Simulation summary

crystal & space group & method & result \\
\hline
AgInW2O8 & P2/c & r2SCAN meta-GGA & elastic modulus c$_{44}$ 59.1 GPa; elastic modulus c$_{55}$ 34.8 GPa; elastic modulus c$_{66}$ 24.0 GPa; elastic modulus c$_{15}$ 0.0 GPa; elastic modulus c$_{25}$ -7.4 GPa; elastic modulus c$_{35}$ 4.2 GPa \\
triclinic Fe2 O24 P6 Ti3 W1 & P1 & r2SCAN+U & elastic modulus c$_{11}$ 183 GPa; elastic modulus c$_{12}$ 106 GPa; elastic modulus c$_{13}$ 110 GPa; elastic modulus c$_{22}$ 193 GPa; elastic modulus c$_{23}$ 103 GPa; elastic modulus c$_{33}$ 204 GPa \\
monoclinic LiYO2 & P21/c & r2SCAN meta-GGA & elastic modulus c$_{46}$ -0.4 GPa \\
tetragonal Cu4 Pt5 W1 & P4/mmm & r2SCAN meta-GGA & elastic modulus c$_{11}$ 362 GPa; elastic modulus c$_{12}$ 143 GPa; elastic modulus c$_{13}$ 197 GPa; elastic modulus c$_{33}$ 254 GPa; elastic modulus c$_{44}$ 113 GPa; elastic modulus c$_{66}$ 72.6 GPa \\
tetragonal Cr8 Fe1 & I4/mmm & r2SCAN meta-GGA & elastic modulus c$_{11}$ 306 GPa; elastic modulus c$_{12}$ 27.6 GPa; elastic modulus c$_{13}$ 23.5 GPa; elastic modulus c$_{33}$ 295 GPa; elastic modulus c$_{44}$ 112 GPa; elastic modulus c$_{66}$ 113 GPa \\
orthorhombic Ag1 Se2 Te1 & Pmn2$_1$ & r2SCAN+rVV10 & elastic modulus c$_{44}$ 24.9 GPa; elastic modulus c$_{55}$ 13.8 GPa; elastic modulus c$_{66}$ 4.7 GPa \\
monoclinic Cu4 Ga2 Ti3 & C2/m & r2SCAN meta-GGA & elastic modulus c$_{11}$ 227 GPa; elastic modulus c$_{12}$ 90.9 GPa; elastic modulus c$_{13}$ 98.7 GPa; elastic modulus c$_{22}$ 279 GPa; elastic modulus c$_{23}$ 86.9 GPa; elastic modulus c$_{33}$ 198 GPa \\
defect chalcopyrite CdGa2S4 & I-4 & r2SCAN meta-GGA & elastic modulus c$_{11}$ 63.7 GPa; elastic modulus c$_{12}$ 28.7 GPa; elastic modulus c$_{13}$ 37.0 GPa; elastic modulus c$_{33}$ 60.0 GPa; elastic modulus c$_{44}$ 35.1 GPa; elastic modulus c$_{66}$ 30.3 GPa \\
triclinic O2 V1 & P1 & r2SCAN+U & elastic modulus c$_{11}$ 212 GPa; elastic modulus c$_{12}$ 103 GPa; elastic modulus c$_{13}$ 98.8 GPa; elastic modulus c$_{22}$ 308 GPa; elastic modulus c$_{23}$ 109 GPa; elastic modulus c$_{33}$ 292 GPa \\
orthorhombic C$_2$H$_3$Cl$_3$ & Pnma & r2SCAN+rVV10 & elastic modulus c$_{44}$ 7.1 GPa; elastic modulus c$_{55}$ 3.3 GPa; elastic modulus c$_{66}$ 6.6 GPa \\
monoclinic F2 Mn3 O4 & C2/m & r2SCAN+U & elastic modulus c$_{44}$ 87.3 GPa; elastic modulus c$_{55}$ 84.1 GPa; elastic modulus c$_{66}$ 26.0 GPa; elastic modulus c$_{15}$ 6.4 GPa; elastic modulus c$_{25}$ 3.3 GPa; elastic modulus c$_{35}$ 0.9 GPa \\
orthorhombic Nb2 Ni1 O6 & Pbcn & r2SCAN+U & elastic modulus c$_{11}$ 246 GPa; elastic modulus c$_{12}$ 127 GPa; elastic modulus c$_{13}$ 133 GPa; elastic modulus c$_{22}$ 240 GPa; elastic modulus c$_{23}$ 104 GPa; elastic modulus c$_{33}$ 290 GPa \\
Ba5Mg2Sb5F & Cmcm & r2SCAN+rVV10 & elastic modulus c$_{44}$ 22.4 GPa; elastic modulus c$_{55}$ 35.0 GPa; elastic modulus c$_{66}$ 25.8 GPa \\
ThCr2Si2-type SmCo2P2 & - & r2SCAN meta-GGA & elastic modulus c$_{11}$ 311 GPa; elastic modulus c$_{12}$ 70.1 GPa; elastic modulus c$_{13}$ 88.8 GPa; elastic modulus c$_{33}$ 186 GPa; elastic modulus c$_{44}$ 122 GPa; elastic modulus c$_{66}$ 108 GPa \\
orthorhombic Ni1 Zn6 & Cmcm & r2SCAN meta-GGA & elastic modulus c$_{11}$ 167 GPa; elastic modulus c$_{12}$ 67.5 GPa; elastic modulus c$_{13}$ 79.4 GPa; elastic modulus c$_{22}$ 146 GPa; elastic modulus c$_{23}$ 79.7 GPa; elastic modulus c$_{33}$ 139 GPa \\
orthorhombic As3 Co1 Mn3 Ru2 & Amm2 & r2SCAN meta-GGA & elastic modulus c$_{11}$ 219 GPa; elastic modulus c$_{12}$ 114 GPa; elastic modulus c$_{13}$ 122 GPa; elastic modulus c$_{22}$ 272 GPa; elastic modulus c$_{23}$ 94.9 GPa; elastic modulus c$_{33}$ 220 GPa \\
orthorhombic Cu1 Sc1 Si2 & Cmcm & r2SCAN meta-GGA & elastic modulus c$_{44}$ 63.3 GPa; elastic modulus c$_{55}$ 49.9 GPa; elastic modulus c$_{66}$ 72.1 GPa \\
In4Ga2Bi3 & P-1 & r2SCAN+rVV10 & elastic modulus c$_{11}$ 47.8 GPa; elastic modulus c$_{12}$ 32.1 GPa; elastic modulus c$_{13}$ 38.2 GPa; elastic modulus c$_{22}$ 44.3 GPa; elastic modulus c$_{23}$ 35.6 GPa; elastic modulus c$_{33}$ 57.5 GPa \\
tetragonal Ga9 Mg1 Y2 & P4/mmm & r2SCAN meta-GGA & elastic modulus c$_{11}$ 110 GPa; elastic modulus c$_{12}$ 49.1 GPa; elastic modulus c$_{13}$ 48.5 GPa; elastic modulus c$_{33}$ 99.8 GPa; elastic modulus c$_{44}$ 32.6 GPa; elastic modulus c$_{66}$ 28.3 GPa \\
VRhSi & Pnma & r2SCAN meta-GGA & elastic modulus c$_{44}$ 112 GPa; elastic modulus c$_{55}$ 94.3 GPa; elastic modulus c$_{66}$ 124 GPa \\
orthorhombic Au1 In1 Ni1 & Imma & r2SCAN meta-GGA & elastic modulus c$_{11}$ 245 GPa; elastic modulus c$_{12}$ 85.4 GPa; elastic modulus c$_{13}$ 90.4 GPa; elastic modulus c$_{22}$ 137 GPa; elastic modulus c$_{23}$ 90.6 GPa; elastic modulus c$_{33}$ 141 GPa \\
tetragonal Co1 Rh1 Ti2 & P4/mmm & r2SCAN meta-GGA & elastic modulus c$_{11}$ 282 GPa; elastic modulus c$_{12}$ 125 GPa; elastic modulus c$_{13}$ 139 GPa; elastic modulus c$_{33}$ 291 GPa; elastic modulus c$_{44}$ 81.7 GPa; elastic modulus c$_{66}$ 78.2 GPa \\
monoclinic O3 Se1 Zn1 & P2$_1$/c & r2SCAN meta-GGA & elastic modulus c$_{11}$ 83.8 GPa; elastic modulus c$_{12}$ 40.1 GPa; elastic modulus c$_{13}$ 45.0 GPa; elastic modulus c$_{22}$ 65.8 GPa; elastic modulus c$_{23}$ 37.2 GPa; elastic modulus c$_{33}$ 90.3 GPa \\
monoclinic Ag2 F8 Si1 Sr1 & P2/m & r2SCAN meta-GGA & elastic modulus c$_{11}$ 76.7 GPa; elastic modulus c$_{12}$ 40.9 GPa; elastic modulus c$_{13}$ 29.0 GPa; elastic modulus c$_{22}$ 116 GPa; elastic modulus c$_{23}$ 42.9 GPa; elastic modulus c$_{33}$ 76.2 GPa \\